Calculated properties

MACE-MPA-0 (machine-learned potential) predicts that In3ScO6 (#146) (remark: without LO-TO splitting) has a highest-frequency Γ mode without LO–TO splitting of 584 cm⁻¹.
PET-OMAD-S (machine-learned potential) gives CaZrGe2Si2 (Imm2) (remark: without LO-TO splitting) a highest-frequency Γ mode without LO–TO splitting of 405 cm⁻¹.
revPBE+D3(BJ) predicts that elemental selenium (Se) (#152) (+2.4% biaxial (0001) strain at constant perpendicular cell length) (remark: without LO-TO splitting) has a highest-frequency Γ mode without LO–TO splitting of 205 cm⁻¹. Experiment gives unstrained Se (trigonal, P3121) a highest zone-centre phonon of 237 cm⁻¹ (A1 Raman).
MACE-MPA-0 (machine-learned potential) gives TiNiAl2 (#225) a ΔEf of -0.3 eV/atom.
r²SCAN+rVV10 predicts that SiCO4 (Cmmm) (at 15 GPa) has a volume of 7 Å³/atom.
LAK predicts that Be3InPBi2 (P-6m2) has a computed Eg of 0.0 eV.
SCAN predicts that B2 CoTi (Pm-3m) has a density of electronic states g(E) within roughly 0.2 eV on either side of the Fermi level of 0.531 states/eV per atom, a mean Fermi velocity ⟨vF⟩ of 4.508 10⁵ m/s and a largest atomic spin magnetic moment of 1.385 μB.
r2SCAN predicts that strontium digallide (SrGa2) (#191) ([1-100] axis strained uniaxially by -3%) has a lowest optical phonon frequency at Γ (imaginary shown as negative) of 72.81 cm⁻¹.
PBE predicts that GaAl3N4 (#8) has an electron band mass of 0.28 mₑ.
LDA predicts that ZnMgBr2I2 (#25) has a volume of 32 Å³/atom.
AM05 predicts that W3Mo5N8 (Pmm2) (Pmm2 order with 56% unlike pairs) (remark: doubtful: it includes the strain energy of another functional's geometry) has a ΔEf of -0.6 eV/atom.
PBEsol predicts that KLaZr2O6 (#38) has a volume of 14 Å³/atom.
PET-OMAD-S (machine-learned potential) predicts that InAlSe3 (#194) has an elastic modulus C44 of 33.57 GPa, a Poisson's ratio from the Hill-averaged bulk and shear moduli of 0.357, a polycrystalline P-wave velocity of 4.241 km s⁻¹, a polycrystalline transverse sound velocity of 1.997 km s⁻¹ and a Debye characteristic temperature from elastic data of 232.0 K.
CHGNet 0.3.0 (machine-learned potential) predicts that rutile vanadium(IV) oxide (#136) ([001]–[110] shear strain: +2.25%) (remark: doubtful: it relaxed to a cell whose proportions differ from the given one's by over 8%) has a strain energy per atom of 0.885 meV atom⁻¹ and a shear stress of 1.178 GPa.
PBE gives YAl2BN4 (#6) (remark: doubtful) a hole conductivity effective mass (directional harmonic mean) of 2.234 mₑ.
r2SCAN predicts that In2GaAlP4 (#8) has a lowest optical phonon frequency at Γ (imaginary shown as negative) of 60.68 cm⁻¹, a mean clamped-ion dielectric constant of 8.962 and a zero-frequency electronic refractive index (directional average) of 2.994.
LDA predicts that elemental iron (Fe) (#225) has a mass density of 9.635 g/cm3, an average nearest-neighbour interatomic distance of 2.388 Å, a lattice constant a of 3.377 Å and a shortest Fe–X distance (X any atom) of 2.388 Å. In experiments on Fe (α (bcc), Im-3m), the density is 7.86 g/cm³.
PBEsol predicts that PbHgS2 (#156) has an electron band mass of 0.20 mₑ.
PET-OMat-S (machine-learned potential) gives Sc3GaN4 (#123) a ΔEf of -1.5 eV/atom.
PBE predicts that In3GaSb4 (#215) has a volume of 35 Å³/atom.
PET-OMat-S (machine-learned potential) gives InAl5P2As4 (Pmm2) (+2.4% biaxial strain in the (010) plane, other dimensions held) a strain energy per atom of 13.21 meV atom⁻¹ and an average in-plane stress (tensile positive) of 3.584 GPa.
PBEsol gives barium dichloride (BaCl2) (#62) ((100) plane strained biaxially by -1.5%) a lowest optical phonon frequency at Γ (imaginary shown as negative) of 35.75 cm⁻¹, a mean clamped-ion dielectric constant of 3.427 and a zero-frequency electronic refractive index (directional average) of 1.851. Experiment gives unstrained BaCl2 (α, Pnma) a refractive index of 1.736.
rev-vdW-DF2 gives Mo2STe3 (P3m1) (-1% biaxial strain in the (0001) plane) a hole conductivity effective mass (directional harmonic mean) of 1.549 mₑ, a strain energy per atom of 2.759 meV atom⁻¹ and an average in-plane stress (tensile positive) of -1.823 GPa.
PBEsol predicts that B31 nickel monosilicide ((001) plane strained biaxially by -1%) has a density of electronic states g(E) within roughly 0.2 eV on either side of the Fermi level of 0.298 states/eV per atom.
PET-OMat-S (machine-learned potential) predicts that CoCu2Ni (P3m1) has a ΔEf of 0.1 eV/atom.
optB88-vdW predicts that Sc2AlP3 (#187) has a volume of 18 Å³/atom.
PBE+D4 predicts that BN (F-43m) (+1% biaxial strain in the (001) plane) has a lowest optical phonon frequency at Γ (imaginary shown as negative) of 1024 cm⁻¹ and a mean clamped-ion dielectric constant of 4.616. In the lab, unstrained BN (cubic, F-43m) shows an electronic permittivity of 4.5 (300 K).
PBE gives LiLaBi2 (#129) (uniaxial strain ∥ [110]: +1.5%, transverse dimensions constant) a computed Eg of 0.0 eV.
r2SCAN predicts that La2YAlO6 (#123) has a volume of 13 Å³/atom.
PET-OMat-S (machine-learned potential) predicts that InAlPSb (#25) ((001) plane strained biaxially by -2%) (remark: without LO-TO splitting) has a highest-frequency Γ mode without LO–TO splitting of 369 cm⁻¹.
HSE06@PBE gives demicheleite-(Cl) (bismuth sulfide chloride) a computed Eg of 2.4 eV. Experimentally, it has a band gap of 1.89 eV (SbSI type).
PBE gives hafnium monocarbide (HfC) (#194) a density of electronic states g(E) within roughly 0.2 eV on either side of the Fermi level of 0.227 states/eV per atom.